Calculated properties

Calculations on a shorted capacitor of tetragonal (P4mm) BaTiO3 (001) on SrO-ended SrRuO3(001) and under Pt(001) (thickness 17 cation planes, TiO2 ending, SrRuO3 (cubic perovskite) and Pt (fcc) strained to fit the film, abrupt monodomain, downward polarization, plane 1 at the top interface) with r²SCAN+rVV10 (remark: not checked against measurements) yield a layer-resolved out-of-plane cation–anion polar shift (cation layer 13) of 0.13 angstrom, a layer-resolved out-of-plane cation–anion polar shift (cation layer 14) of 0.12 angstrom, a layer-resolved out-of-plane cation–anion polar shift (cation layer 15) of 0.13 angstrom, a layer-resolved out-of-plane cation–anion polar shift (cation layer 16) of 0.12 angstrom and a layer-resolved out-of-plane cation–anion polar shift (cation layer 17) of 0.10 angstrom.